First-principles data

fcc Cu(111)/Cu(111) interface with 7.5 × 10¹⁴ H atoms/cm² between the two sides, written bottom/top, close-packed rows ∥, the two leads aligned with each other; DFT-r2SCAN (remark: an idealized interface); mean net Bader charge on interlayer H -0.28 e; shortest H-Cu contact 1.82 Å